First-principles data

bare TiN(100), reaction C5H7O2* + H2O → Hacac + OH* at a full inhibitor layer of acetylacetone (enol) (bound by Hacac → C5H7O2* + ½ H2; 3.4 per nm²), 1.78 nm² cell, gas at 10 Pa by transition-state theory on optB88-vdW//r²SCAN+rVV10 (remark: r2SCAN+rVV10 missed its lab check on layers' densities and losses; no saddle was found) -> log10 of the net turnover frequency in s⁻¹ at 150 °C, neglecting competing reactions -3.6, log10 of the net turnover frequency in s⁻¹ at 250 °C, neglecting competing reactions -1.4, log10 of the net turnover frequency in s⁻¹ at 350 °C, neglecting competing reactions 0.0, log10 of the net turnover frequency in s⁻¹ at 450 °C, neglecting competing reactions 1.0